1. SrAu4ZnIn (#119), neutral O_i, 28 atoms per supercell: r2SCAN maximum displacement of a host atom from its unrelaxed position 0.463 angstrom
2. Gd2Pd2In (P4/mbm): PBEsol density of states within about 0.2 eV of the Fermi energy 0.694 states/eV per atom, near-E_F spin polarization -4.59 %, largest on-site spin moment 6.978 Bohr magnetons
3. CuAl8, film with its surfaces parallel to the (100) planes, approximately 8 Å thick, {110} in cubic notation, with gallium replacing the outermost aluminum: PBEsol (remark: doubtful) density of states within about 0.2 eV of the Fermi energy 0.361 states/eV per atom
4. Ti3Zn2Ga (P4/mmm), (110) surface, 4.0 Å film: LDA calculated electronic band gap 0.00 eV